1. Tm2Te2Se in R-3m, rhombohedral: DFT (r2SCAN) shear modulus μ 14 GPa, elastic modulus (E) 35 GPa
2. Pr2RuI2 in P-3m1, trigonal, (11-23) surface plane: r2SCAN+rVV10 (remark: perhaps lowered by a distortion) surface energy γ 0.30 J m-2
3. Ir2TaGa in Fm-3m, cubic: DFT (r2SCAN) cell volume per atom 15.4 A^3/atom
4. MgNi14In4SbN4 in P21/m, monoclinic, (100) surface plane, spin-paired calculation: DFT (r2SCAN) surface energy γ 1.01 J m-2
5. AgCu2TaSe4 in P-42m, tetragonal, (110) surface plane, sites: 1: the study of adsorption in the RPA (on RPBE's orbitals and r2SCAN's structures) ΔE_ads of CO at the RPA level -1.21 eV
6. orthorhombic MnP in Pnma: DFT (r2SCAN) shear modulus μ 116 GPa, elastic modulus (E) 256 GPa
7. Ta12Nb12Sn7C12 in P-6m2, hexagonal: DFT (r2SCAN) formation enthalpy -0.53 eV/atom
8. Li2Mg2Hf3N6 in R-3m, rhombohedral: DFT (r2SCAN) total magnetic moment per atom 0.00 Bohr magnetons per atom
9. luzonite-type In3GaAs4 in P-43m, cubic: r2SCAN+rVV10 total magnetic moment per atom 0.00 Bohr magnetons per atom
10. HgZnSnGeP4 in I-4: DFT (r2SCAN) r2SCAN high-frequency relative permittivity 12.03
11. Hf3Mo2Si3 in P63/mcm, hexagonal: DFT (r2SCAN) average energy of a set of vacancies 2.26 eV
12. Zr23O4N28 in C2/m, monoclinic, (110) surface plane: DFT (r2SCAN) surface energy γ 1.18 J m-2
13. MgNi2Ge in Pnma, orthorhombic, (211) surface plane, spin-paired calculation: DFT (r2SCAN) surface energy γ 1.37 J m-2
14. Li8Ba16Sc8AlSi15 in P1, triclinic: DFT (r2SCAN) formation enthalpy -0.52 eV/atom
15. CaBi2O6 in P-31m, trigonal: hybrid DFT (HSE06) (remark: with spin-orbit coupling) signed distance to the hull of all other phases (positive above) 53 meV atom⁻¹
16. Ca8Mn15CoP16 in P1, triclinic, (001) surface plane: DFT (r2SCAN) (remark: may be polar) surface energy γ 1.61 J m-2